Computed values

Task: estimate the DFT-r2SCAN result for Ag2PbGeTe4 (space group Ama2) (under biaxial strain of -2.4% in the (001) plane).
Answer: me* 0.92 m_0

Task: estimate the DFT (LDA) result for Cs2FeGaS4 (space group C2) (remark: doubtful).
Answer: hole conductivity effective mass (directional harmonic mean) 2.712 m_0

Q: What does DFT-PBE give for Ti4TaC5 (space group I4/mmm) (at the lattice parameters of Zr4TaC5)?
A: The N(E) within ~0.2 eV of EF is 0.245 states/eV per atom.

Task: estimate the MACE-MPA-0 (machine-learned potential) result for protoenstatite (MgSiO3) (biaxially strained by -4.5% in the (010) plane, cell otherwise fixed).
Answer: E_strain 44.67 meV per atom and ⟨σ∥⟩ (tension positive) -15.86 GPa

Task: estimate the DFT-PBEsol result for SnFe3Ge2 (space group P-6m2) ((0001)-layered antiferromagnetic order).
Answer: magnetic moment per atom 0.00 μB per atom

Q: What does PBE+D3(BJ) give for Al2B4N5Sb (space group Amm2)?
A: The cell volume per atom is 13.2 Å³/atom.

Task: estimate the DFT-PBE result for Mn3S2Se (space group I-4m2) (ferromagnetically ordered) (remark: doubtful).
Answer: formation energy per atom -0.40 eV/atom

Task: estimate the PBE+D3 result for ordered MgGe0.5Si0.5N2 (space group P2_1).
Answer: calculated Eg 3.52 eV